Simulation summary

Task: estimate the OrbMol (a learned potential, on PBE0 structures) result for an isolated (HO)3Si–OH molecule.
Answer: homolytic Si–O bond cleavage energy 5.906 eV and reaction energy with an F atom -0.965 eV

Task: estimate the CCSD(T) at the basis limit result for F2(H3C)Si-OSiF3.
Answer: homolytic Si–O bond cleavage energy 6.646 eV and ΔE for the reaction with a CF radical -1.008 eV

Q: What does OrbMol (a learned potential, on PBE0 structures) give for an isolated H2(H3C)Si–OSiF3 molecule?
A: The homolytic Si–O bond cleavage energy is 6.049 eV and the reaction energy with an F atom is -0.369 eV.

Task: estimate the CCSD(T) at the basis limit result for an isolated F2(H3SiO)Si–OH molecule.
Answer: homolytic Si–O bond cleavage energy 6.083 eV, reaction energy with an F atom -1.126 eV and ΔE for the reaction with a CF radical -2.153 eV